{"formula": "monoclinic PdGa3Sn", "sg": "P21/m, monoclinic", "xc": "PBEsol", "θD^el [K]": 215.6}
{"formula": "LaHS2", "sg": "P21/m", "case": "neutral S vacancy (next to 4 La), 32-atom cell", "xc": "ωB97X", "remark": "doubtful", "theoretical widest gap in the density of states around EF [eV]": 4.547}
{"formula": "Pd5Sn", "sg": "R32", "xc": "HSE06", "theoretical bandgap [eV]": 0.00}
{"formula": "tetragonal ordered Sn0.0625Ge0.125Si0.8125", "sg": "P-42m, tetragonal", "case": "point defect In_Ge (site 1 of 2), 1 in 4", "xc": "r2SCAN", "lattice parameter a [Å]": 5.531, "unit-cell edge length c [Å]": 11.26, "mean dopant-site bond length (CN = 4) [Å]": 2.561, "relative change in volume per atom [%]": 1.415}
{"formula": "monoclinic Mg3VO4", "sg": "P2/c, monoclinic", "case": "neutral vanadium-on-Mg antisite (site 2 of 3), 32-atom cell", "xc": "PBEsol", "net spin magnetisation per cell [Bohr magnetons]": 3, "largest single-site spin moment (m_max) [Bohr magnetons]": 2.099}
{"formula": "trigonal Ni3Au3InSn5", "sg": "P3m1, trigonal", "case": "neutral point defect Va_Ni (site 1 of 3), 36-atom cell", "xc": "r2SCAN", "electronic DOS in a window of about ±0.4 eV centered on the Fermi energy [states/eV per atom]": 0.431}
{"formula": "orthorhombic ordered Cd0.6Zn0.4S0.8Te0.2", "sg": "Imm2, orthorhombic", "case": "neutral point defect Va_Cd (site 1 of 3), 30-atom cell", "xc": "vdW-DF2", "theoretical widest gap in the density of states around EF [eV]": 0.846, "theoretical occupied-unoccupied gap [eV]": 0.846}
{"formula": "tetragonal ordered Mg0.5Hg0.25Zn0.25S", "sg": "I-42m, tetragonal", "case": "point defect Au_Zn, 1 in 5", "xc": "r2SCAN", "net spin magnetisation per cell [Bohr magnetons]": 1, "largest single-site spin moment (m_max) [Bohr magnetons]": 0.267}
{"formula": "tetragonal YScAs(101) surface", "sg": "P4/nmm, tetragonal", "case": "3.6 Å film", "xc": "PBEsol", "electronic DOS in a window of about ±0.2 eV centered on the Fermi energy [states/eV per atom]": 1.519}
{"formula": "tetragonal MgVRu2(110) surface", "sg": "P4/mmm, tetragonal", "case": "4.2 Å film", "xc": "HSE06", "remark": "doubtful: it includes the strain energy of another functional's geometry", "E_surf [J m⁻²]": 2.42}
{"formula": "SiSn", "sg": "Fmmm", "case": "neutral Sn-on-Si antisite, 48-atom cell", "xc": "HSE06", "electronic DOS in a window of about ±0.4 eV centered on the Fermi energy [states/eV per atom]": 0.051}
{"formula": "CdI2-type hafnium diselenide", "case": "point defect La_Hf, 1 in 9", "xc": "rVV10", "ΔE_sub [eV]": 0.06}